Simulation summary

Crystal & System & Theory & Remark & Result \\
\hline
bare Ge(100), with buckled dimers (p(2×2)) & band of the antisymmetric C-H stretch of CH3 bonded to N (2 modes per cell) at the reacting site after the step SiMe3(NMe2) → SiMe3* + NMe2*, 1.3 nm² cell & DFT-PBEsol & the product may have lower forms & mean bond distance of the stretching bonds 1.106 Å \\
Ta at the Ru(0001)/N-terminated WC-type TaN(0001) coincidence interface & interfacial solute density of one atom per 1.01 nm², 16:13 surface cells in coincidence at 13.9°, TaN side strained by 2.2% and 2.2% & DFT-r2SCAN & not checked against measurements; an idealized interface, with no sites tried inside the TaN; the fracture surfaces are metastable & surface segregation energy, substitutional solute in bulk Ru to the Ru fracture surface, negative if bound -0.49 eV \\